Crystal, Space group, Case, Functional, Sc–S nearest-neighbour bond length for charge +1 [Å], "Sc off-site displacement, q = +1 [Å]"
ordered GeSe₀.₇₅S₀.₂₅, "P1̄, triclinic", "substitutional Sc on the Ge site (Sc_Ge), an ordered alloy, on the 2i site with 1 S + 2 Se neighbours at a mean 2.53 Å", r2SCAN+rVV10, 2.53, 0.33